Calculated properties

- clean (11-20) surface of 4H-SiC, etch step SF6(g) → 4 F (each on 1 Si) + SF2 (on 1 C) (SF6 breaking its S-F bond), 1.07 nm² surface cell: HSE06-D3(BJ)//r2SCAN+rVV10 (remark: not checked against measurements) adsorption energy before reaction (negative if bound) -0.30 eV
- amorphous Ta2O5 with 4.7 OH per nm², reaction O-H* + AlCl3 → O-AlCl2* + HCl (first ligand exchange), 1.27 nm² cell: r2SCAN+rVV10 (remark: not checked against measurements; one patch of a glass that a learned potential made; other bonds change too) adsorption energy before reaction (negative if bound) -2.90 eV
- hydroxylated hexagonal La2O3(0001), with 10.0 OH per nm², etch step HF(g) → F (on 1 La) + H (on 1 OH), with the surface's La-O parted (HF splitting its H-F bond, starting over La and O), 1.20 nm² surface cell: RPBE//r2SCAN+rVV10 (remark: not checked against measurements; the surface has many forms, and lower ones may exist; the surface is metastable, as it has a lower form) adsorption energy before reaction (negative if bound) -0.44 eV, reaction energy (from the separated reactants to the product) -0.76 eV
- non-crystalline AlF<sub>3</sub>, ligand transfer F* + BCl3 → Cl* + BFCl2, which hands Cl to a top Al atom (originally bonded to 5 F), 1.39 nm² surface cell: rev-vdW-DF2//r2SCAN+rVV10 (remark: not checked against measurements; one site of one small amorphous model) adsorption energy before reaction (negative if bound) -0.58 eV, reaction energy (from the separated reactants to the separated products) -0.23 eV, reaction energy (from the separated reactants to the adsorbed products, before desorption) -0.76 eV, desorption energy of the gaseous product 0.53 eV
- α-cristobalite SiO2(101) with 4.9 single silanols per nm², reaction In-O-H* + SiMe3(NMe2) → In-O-SiMe3* + HNMe2 (next cycle's ligand exchange; following O-H* + InMe3 → O-InMe2* + CH4 and then O-InMe2* + H2O → O-InMe(OH)* + CH4 and then O-InMe(OH)* + H2O → O-In(OH)2* + CH4; the grafted In is bonded to one O and one OH of the surface), 1.63 nm² cell: rev-vdW-DF2//r2SCAN+rVV10 (remark: not checked against measurements; the starting surface has a lower form) adsorption energy before reaction (negative if bound) -0.86 eV, reaction energy (from the separated reactants to the separated products) -0.70 eV, reaction energy (from the separated reactants to the separated products, at the best site found) -0.85 eV, reaction energy (from the separated reactants to the adsorbed products, before desorption) -1.57 eV, desorption energy of the gaseous product 0.87 eV
- bare TiN(100) surface, reaction Ta(NMe2)5 → Ta(NMe2)4* + NMe2* (dissociative adsorption), 1.16 nm² surface cell: r2SCAN+rVV10 (remark: not checked against measurements) adsorption energy before reaction (negative if bound) -1.99 eV, reaction energy (from the separated reactants to the product, at the best site found) -2.81 eV
- (110)-oriented germanium in which every top surface atom carries one H atom, etch step (*Ge)(*GeH)2Ge• + BCl3(g) → (*Ge)(*GeH)2GeCl + BCl2(g) (the dangling bond taking Cl from BCl3), 1.36 nm² surface cell: r2SCAN+rVV10 (remark: not checked against measurements) adsorption energy before reaction (negative if bound) -0.32 eV, reaction energy (from the separated reactants to the separated products) 1.22 eV
- W(110) with a 0.5 ML p(2×1) O overlayer in threefold hollow sites, reaction InMe3 → InMe2* + Me* (dissociative adsorption), 1.13 nm² surface cell: r2SCAN+rVV10 (remark: not checked against measurements) adsorption energy before reaction (negative if bound) -0.90 eV, reaction energy (from the separated reactants to the product) -1.89 eV, reaction energy (from the separated reactants to the product, at the best site found) -2.30 eV
- amorphous Si<sub>3</sub>N<sub>4</sub> surface with 4.3 F/nm² and 4.3 NH/nm², etch step (*N)2(*NH)SiF + CHF3(g) → (*N)2SiF2 + *NH(CHF2) (CHF3 breaking the Si-N back bond (to *NH)), cleavage of the 1.69 Å bond of the Si initially coordinated by F at 1.59 Å and N at 1.69, 1.80 and 1.84 Å, cell area 1.16 nm²: r2SCAN+rVV10 (remark: not checked against measurements; one patch of a glass that a learned potential made; one site of one small amorphous model; the surface is metastable, as it has a lower form) adsorption energy before reaction (negative if bound) -0.36 eV
- Cl-Si(100) surface (2×1, 1 Cl on each dimer atom), etch step (*Si)SiCl3 + H2O(g) → *SiH + SiCl3(OH)(g) (H2O breaking the last Si-Si back bond; once the site has reacted with 2 Cl2), 1.18 nm² surface cell: HSE06-D3(BJ)//r2SCAN+rVV10 (remark: not checked against measurements; includes the strain of a crowded layer) adsorption energy before reaction (negative if bound) -0.11 eV
- SrTiO<sub>3</sub>(001) (tetragonal phase, SrO termination, no adsorbates), etch step CCl4(g) → CCl3 (on 1 Sr) + Cl (on 2 Sr), where the CCl3 is held only through its Cl, with no bond from its C to the surface (CCl4 breaking its C-Cl bond), 1.21 nm² surface cell: r2SCAN+rVV10 (remark: not checked against measurements) adsorption energy before reaction (negative if bound) -0.74 eV, energy of the same dissociation (from the separated reactants to its lowest product found, which may be bonded otherwise than in the equation) -0.07 eV
- bare Co(0001), reaction TaCl5 → TaCl4* + Cl* (dissociative adsorption), 0.84 nm² cell: r2SCAN+rVV10 (remark: not checked against measurements) adsorption energy before reaction (negative if bound) -3.03 eV, reaction energy (from the separated reactants to the product) -3.33 eV, reaction energy (from the separated reactants to the product, at the best site found) -3.64 eV
- fluorinated ZnO(10-10) in the wurtzite structure, 11.9×10¹⁴ F/cm², ligand transfer F* + SiH4 → H* + SiH3F, which hands H to a top Zn atom (originally bonded to 4 F and 1 O), 1.34 nm² surface cell: RPBE//r2SCAN+rVV10 (remark: not checked against measurements; the surface is metastable, as it has a lower form) adsorption energy before reaction (negative if bound) 0.32 eV, reaction energy (from the separated reactants to the separated products) 0.25 eV, reaction energy (from the separated reactants to the adsorbed products, before desorption) 0.53 eV, desorption energy of the gaseous product -0.27 eV, reaction energy (from the separated reactants to the separated products, in the surface's lowest form found) -0.25 eV
- bare InP(110) surface, reaction N2H4 → NHNH2* + H* (dissociative adsorption), 1.47 nm² surface cell: RPBE//r2SCAN+rVV10 (remark: not checked against measurements) adsorption energy before reaction (negative if bound) -0.70 eV, reaction energy (from the separated reactants to the product) 0.10 eV, reaction energy (from the separated reactants to the product, at the best site found) 0.02 eV
- InF<sub>3</sub>(01-12) facet, ligand transfer F* + TiCl4 → Cl* + TiFCl3, which hands Cl to a top In atom (originally bonded to 6 F; already with 2 Cl in place of as many F), 1.17 nm² surface cell: r2SCAN+rVV10 (remark: not checked against measurements) adsorption energy before reaction (negative if bound) -1.97 eV
- clean GaSb(110), reaction Bi(CH3)3(g) → Bi(CH3)2* + CH3* (dissociative adsorption; Bi(CH3)2 goes to the Sb atom and CH3 to the Ga atom) at two bonded surface atoms (bare Ga and bare Sb), 1.58 nm² cell: HSE06-D3(BJ)//r2SCAN+rVV10 (remark: not checked against measurements) adsorption energy before reaction (negative if bound) -1.15 eV, reaction energy (from the separated reactants to the product) -1.90 eV
- otherwise clean InN(10-10), reaction AlCl3(g) + NH2* → NH(AlCl2)* + HCl(g) (exchange with a surface group; the two bonds swap partners) at a surface In atom, a neighbouring N bears H, 1.61 nm² cell: rev-vdW-DF2//r2SCAN+rVV10 (remark: not checked against measurements; the surface rearranged as it relaxed) adsorption energy before reaction (negative if bound) -3.34 eV
- monolayer WS<sub>2</sub> sheet, etch step O3(g) → O (on 1 S) + O2 (near the surface, with no covalent bond to it) (O3 breaking its O-O bond), 1.39 nm² surface cell: r2SCAN+rVV10 (remark: not checked against measurements) adsorption energy before reaction (negative if bound) -0.27 eV
- Cl-covered Ge(001)-2×1, reaction P(SiH3)3(g) + Cl* → P(SiH3)2* + SiH3Cl(g) (exchange with a surface group; the two bonds swap partners) at a surface Sn atom next to Ge, 2.56 nm² cell: ωB97M-V//r2SCAN+rVV10 (remark: not checked against measurements) adsorption energy before reaction (negative if bound) -0.66 eV, reaction energy (from the separated reactants to the separated products) -0.65 eV, reaction energy (from the separated reactants to the adsorbed products, before desorption) -0.91 eV, desorption energy of the gaseous product 0.26 eV
- fluorinated bixbyite Y2O3(111), with 3.1 F per nm², ligand transfer F* + Al(CH3)3 → CH3* + AlF(CH3)2, which hands CH3 to a top Y atom (originally bonded to 3 O and 3 F), 1.94 nm² cell: rev-vdW-DF2//r2SCAN+rVV10 (remark: not checked against measurements; the reagent may bind far more strongly at the surface's O) adsorption energy before reaction (negative if bound) -1.49 eV
- clean anatase-TiO<sub>2</sub>(101), reaction SiH3(NiPr2) → SiH3* + NiPr2* (dissociative adsorption), 1.16 nm² supercell: r2SCAN+rVV10 (remark: not checked against measurements) adsorption energy before reaction (negative if bound) -0.90 eV, reaction energy (from the separated reactants to the product) -1.05 eV, reaction energy (from the separated reactants to the product, at the best site found) -1.14 eV
- ZrF<sub>4</sub> (β polymorph), (100) surface, ligand transfer F* + SiFCl3 → Cl* + SiF2Cl2, which hands Cl to a top Zr atom (originally bonded to 6 F), 1.54 nm² surface cell: ωB97M-V//r2SCAN+rVV10 (remark: not checked against measurements) adsorption energy before reaction (negative if bound) -0.74 eV, reaction energy (from the separated reactants to the adsorbed products, before desorption) -0.64 eV, reaction energy (from the separated reactants to the separated products, in the surface's lowest form found) -0.26 eV
- clean (111) surface of Au, reaction WF6 → WF5* + F* (dissociative adsorption), 1.16 nm² surface cell: RPBE//r2SCAN+rVV10 (remark: not checked against measurements) adsorption energy before reaction (negative if bound) 0.24 eV
- OH-covered a-InGaZnO<sub>4</sub> with 6.9 OH nm⁻², reaction O-SiCl3* + H2O → O-SiCl2(OH)* + HCl (co-reactant's ligand exchange; following O-H* + SiCl4 → O-SiCl3* + HCl; the grafted Si is bonded to one O of the surface), 1.16 nm² surface cell: ωB97M-V//r2SCAN+rVV10 (remark: not checked against measurements; one patch of a glass that a learned potential made) adsorption energy before reaction (negative if bound) -0.73 eV, reaction energy (from the separated reactants to the separated products) -0.17 eV, reaction energy (from the separated reactants to the separated products, at the best site found) -0.49 eV, reaction energy (from the separated reactants to the adsorbed products, before desorption) -0.50 eV, desorption energy of the gaseous product 0.32 eV